Calculated properties

[PBEsol on r²SCAN geometries] Si(100)-(2×1) with Cl-saturated dimers (1 Cl on each dimer Si), one impact of a neutral 25 eV Cl atom, normal incidence, b = 1.91 Å and 0.14 Å to Si atoms at 1.2 Å and 2.5 Å below the top respectively, Ts = 0 K, taken at maximum projectile force (remark: not checked against measurements; one trajectory, not a mean): potential energy (relative to the slab at rest and the projectile far away) = 10.22 eV